Simulation summary

WC predicts that In2GaAlSb2P2 in P1 (remark: doubtful: it includes the strain energy of another functional's geometry) has an energy relative to the composition-weighted average of In2GaAlP4 and In2GaAlSb4 in their I-4 forms of 23.97 meV atom⁻¹.